First-principles data

* LuNi$_{3}$S$_{4}$ [No. 223], without spin polarization: r²SCAN volume 16 Å3/atom
* LiTlO [Pmmn]: r2SCAN+rVV10 volume 16 Å3/atom
* Cs$_{2}$SrSn$_{4}$ [No. 12]: HSE06 theoretical direct gap E$_{g}$^dir 1.29 eV
* Cs$_{4}$Ni$_{3}$IrO$_{8}$ [No. 38], double counting: following, kelvin: 600: PBEsol+DMFT at 600 K proportion of states on the magnetic ions at the poorer edge of the DMFT band gap, defined as 0 if the gap is absent or set by a broad band 0.0 %
* MgGa$_{2}$SiN$_{4}$ [No. 36]: PBE theoretical E$_{g}$ 2.6 eV
* MoSi2-type Zr$_{2}$Pd [No. 139]: r²SCAN bulk modulus B$_{0}$ 130 GPa
* Na$_{2}$SrNiF$_{6}$ [No. 7]: r²SCAN (remark: the magnetic order is undecided) net magnetic moment μ 0.2 Bohr magnetons per atom
* Cs2CaMgF6 [Fm-3m]: r²SCAN E$_{f}$ -3.6 eV per atom
* AgVCl$_{6}$ [No. 148]: HSE06 theoretical E$_{g}$ 1.3 eV
* LaBiO2Cl2 [P4mm]: r2SCANh volume 19 Å3/atom
* defect chalcopyrite ZnAl$_{2}$Te$_{4}$: HSE06 theoretical direct gap E$_{g}$^dir 2.57 eV
* Ga$_{2}$HfSe$_{4}$ [No. 164]: r²SCAN mass per unit volume 5.77 g/cm³, energy relative to the most stable decomposition products 0 meV per atom, cohesive energy (E$_{coh}$) 4.23 eV per atom
* AsTeI [No. 12]: r2SCAN+rVV10 mass per unit volume 5.71 g/cm³, energy relative to the most stable decomposition products -32 meV per atom, cohesive energy (E$_{coh}$) 2.46 eV per atom
* Li6LuSb3 [R-3m, No. 166]: r²SCAN volume 19 Å3/atom
* Li2UF8 [I4/m, No. 87]: r2SCAN+rVV10 net magnetic moment μ 0.0 Bohr magnetons per atom
* Mn3GaAs2 [Cmcm]: r²SCAN (remark: the magnetic order is undecided) largest atom-resolved magnetic moment 3.43 μ_B, μ_0M_s 0.00 T, modulus of the electron spin polarization P(E$_{F}$) 0.0 %, energy of the lowest non-ferromagnetic order relative to the ferromagnetic state -3.5 meV per magnetic atom
* Cs$_{2}$KMnF$_{6}$ [No. 139]: r²SCAN theoretical E$_{g}$ 1.2 eV
* RaSrSF2 [P4/nmm]: r2SCAN+rVV10 volume 23 Å3/atom
* Tl$_{2}$CdSnSe$_{4}$ [No. 121]: r2SCAN+rVV10, under hydrostatic pressure bulk modulus under hydrostatic pressure 31 GPa
* NaFeAlF$_{7}$ [No. 74]: r2SCAN+U mass per unit volume 2.92 g/cm³, energy relative to the most stable decomposition products 35 meV per atom
* Mo$_{5}$As$_{4}$ [No. 87]: PBE net magnetic moment μ 0.0 Bohr magnetons per atom
* KCa$_{2}$Fe$_{4}$As$_{4}$F$_{2}$ [No. 139]: r²SCAN net magnetic moment μ 0.0 Bohr magnetons per atom
* CaNiAl$_{2}$ [No. 63]: PBE net magnetic moment μ 0.0 Bohr magnetons per atom
* SrZnAsF [No. 129]: r²SCAN volume 19 Å3/atom
* La$_{2}$Co$_{3}$Ga [No. 166]: r²SCAN net magnetic moment μ 0.6 Bohr magnetons per atom
* RbInBr$_{2}$ [No. 62]: G0W0@r2SCAN, before the exciton theoretical QP gap E$_{g}$ (G₀W₀, no e–h interaction) 4.63 eV
* MnNi$_{4}$Sn [No. 216]: the learned potential PET-OMATPES, at its own relaxed structure and not DFT's V$_{0}$ (MLIP-relaxed structure) 12.62 Å3/atom, formation energy from a machine learning potential at its own optimized geometries -0.150 eV per atom, ML-potential decomposition energy (negative if stable, all structures relaxed with the same potential) 81 meV per atom
* TiCoPdAl [No. 216]: r2SCAN+rVV10 mass per unit volume 7.25 g/cm³, cohesive energy (E$_{coh}$) 5.18 eV per atom, electronic DOS g(E$_{F}$) 0.391 per eV per atom
* (Se$_{4}$S$_{4}$)(Cl$_{2}$)$_{4}$ [No. 79]: r2SCAN+D4 theoretical E$_{g}$ 2.4 eV
* CsKVF7 [Pmmn]: r2SCAN+U net magnetic moment μ 0.0 Bohr magnetons per atom
* BaMgAu [No. 189]: PBE net magnetic moment μ 0.0 Bohr magnetons per atom
* L12 Pd$_{3}$Au: r2SCAN+rVV10 volume 15 Å3/atom